SnGeBi4Se8, atomically thin sheet, +4% biaxial strain in its plane
functional: HSEsol
theoretical energy band gap: 0.00 eV

TiNbSe2Te2 in P3m1
functional: SCAN
theoretical energy band gap: 0.00 eV

MgCd6ZnS8 in P-42m
functional: GLLB-SC
theoretical energy band gap: 2.82 eV

Rh4NiAgAl6 in C2/m
functional: DFT-r2SCAN
theoretical energy band gap: 0.00 eV

Mg4Mn3S6Se in R3m, on the lattice of Mg4Hg3S6Se
functional: DFT-HSE06
remark: doubtful: two programs disagree under PBEsol
theoretical energy band gap: 2.57 eV

Sn2S in P6_3/mmc
functional: DFT (LDA)
theoretical energy band gap: 0.00 eV

CrGeO3 in Pmma, spins ferromagnetic
functional: MS-PBEl
theoretical energy band gap: 0.00 eV

Mg2Cd3Se3Te2 in R3m, -4.5% biaxial strain in the (10-10) plane, other dimensions held
functional: DFT (LDA)
theoretical energy band gap: 0.25 eV

MgCoC4N4Se4 in I-4
functional: HISS
theoretical energy band gap: 4.20 eV

Sc2In2P3F3 in C2, +3% uniaxial strain along [010]
functional: DFT-HSE06
theoretical energy band gap: 1.29 eV

Hf2MnOs3 in R-3m
functional: mBEEF
theoretical energy band gap: 0.00 eV

Ta5Bi in Cmmm
functional: DFT-HSE06
theoretical energy band gap: 0.00 eV

Hg2MgSSe2 in P-3m1, on the lattice of Cd2MgSSe2
functional: WC
theoretical energy band gap: 0.00 eV

C5H5NO in P4_12_12, at 2 GPa
functional: DSH
theoretical energy band gap: 5.92 eV

CuNCO in P2_1/m, -0.75% biaxial strain in the (001) plane
functional: TPSSh
theoretical energy band gap: 3.94 eV

C4H10N2O4 in Pccn, -2% biaxial strain in the (010) plane
functional: HISS
theoretical energy band gap: 7.97 eV

NbZn2Tl in P4/mmm
functional: DFT-HSE06
theoretical energy band gap: 0.00 eV

Pb2SnSi3C6 in P1
functional: DFT-HSE06
theoretical energy band gap: 0.00 eV

Ag2AlGaO4 in R-3m
functional: GAM
theoretical energy band gap: 1.11 eV

DyAgCu4 in F-43m
functional: DFT-HSE06
theoretical energy band gap: 0.00 eV

Li10Zn4O9 in P4_2/nmc, +1.5% biaxial strain in the (001) plane
functional: DFT (LDA)
theoretical energy band gap: 2.37 eV

Mo3Co4Sn2 in P-3m1
functional: DFT-r2SCAN
theoretical energy band gap: 0.00 eV

orthorhombic perovskite potassium metaniobate, at 5 GPa
functional: DFT-HSE06
theoretical energy band gap: 3.36 eV

dimorphite (As4S3) in Pnma, +1% biaxial strain in the (001) plane
functional: DD-r²SCANH
theoretical energy band gap: 3.60 eV

zinc orthosilicate-II, at 2.5 GPa
functional: DD-r²SCANH
theoretical energy band gap: 6.22 eV
expt.: Zn2SiO4 (willemite, R-3) at ambient pressure: band gap = 5.4 eV

Ni3Sn4 in C2/m
functional: N12
theoretical energy band gap: 0.00 eV
expt.: band gap = 0 eV (metallic, no gap)

BaMg2LaCo in P4/mmm
functional: DFT-PBEsol
theoretical energy band gap: 0.00 eV

Lu2Cu2S5 in P4_2/m, on the lattice of La2Cu2S5
functional: HSEsol
theoretical energy band gap: 0.00 eV

Sc6HfZrO2 in Cm
functional: DFT (LDA)
theoretical energy band gap: 0.00 eV

MgLa2GeO6 in R-3, -3% biaxial strain in the (0001) plane, other dimensions held
functional: mBJ
theoretical energy band gap: 4.70 eV

NiZnC4N4 in P4_2/mcm, at 3 GPa
functional: r²SCAN0
theoretical energy band gap: 6.08 eV

Na3NiO2 in P42/mnm, spins ferromagnetic
functional: DFT-r2SCAN
theoretical energy band gap: 0.77 eV